Calculated properties

Calculations on ScTiCoRu in F-43m, cubic with r²SCAN yield a L* of 78, a CIE a* of 0.00, a color parameter b* of 0.00 and a CIELAB chroma of 0.00.